Computed values

[r²SCAN+rVV10] orthorhombic (Pca2_1) ZrO₂(001) ferroelectric capacitor with Ti-terminated TiN(111) electrodes at zero bias, 8 cation planes thick, rock-salt TiN strained to fit the film, abrupt single-domain model, polarization counted from cubic fluorite, with 1/2 O added and 1/2 H added for each outermost cation at its top interface, polarized away from the top interface (remark: not checked against measurements; a band edge is near the Fermi level in r2SCAN+rVV10, so carriers may spill into the film): out-of-plane zero-field polarization of the structure in the film's middle (counted from cubic fluorite) = 47.4 μC/cm², electric displacement field in the film's middle = 45.8 μC/cm²
[r²SCAN+rVV10] Mo/o-Hf₀.₅Zr₀.₅O₂/Mo stack in short circuit ((001)-oriented Pca2_1 film, (110)-oriented metal), 8 cation planes thick, ordered alloy, bcc Mo strained to fit the film, single domain, polarization counted from cubic fluorite, with In in place of all the outermost cations and 1/2 O removed for each outermost cation at its top interface, polarized toward the top interface (remark: not checked against measurements; an interface reacted): out-of-plane zero-field polarization of the structure in the film's middle (counted from cubic fluorite) = 60.0 μC/cm², electric displacement field in the film's middle = 61.5 μC/cm², out-of-plane strain in the film's middle (relative to the bulk at the same in-plane lattice) = -0.2 %